First-principles data

* Al5 cluster adsorbed on clean TiC(100), lowest flat-lying form: r2SCAN+rVV10 shortest Al-Al distance within the cluster 2.63 Å, shortest distance to a surface C atom 2.00 Å, net Bader charge on the cluster 3.00 e, net Hirshfeld spin moment on the cluster 0.0 μB, adhesion energy against the free cluster frozen in this shape (positive if bound) 10.58 eV
* 6-atom Al cluster on bare C54 TiSi2, (001) face, lowest heaped or upright form: r2SCAN+rVV10 (remark: the thin slab distorts; the surface is metastable, as it has a lower form) shortest Al-Al distance within the cluster 2.60 Å, shortest distance to a surface Si atom 2.45 Å, net Bader charge on the cluster 2.68 e, net Hirshfeld spin moment on the cluster 0.0 μB, adhesion energy against the free cluster frozen in this shape (positive if bound) 11.37 eV